First-principles data

| Compound | System | Method | Remark | Energetically favored charge state [e] |
|---|---|---|---|---|
| excess La atom in non-crystalline SiO2 | Fermi level at mid-gap | DD-PBE0 on r2SCAN geometries | not checked against measurements; a learned potential made the glass | 1 |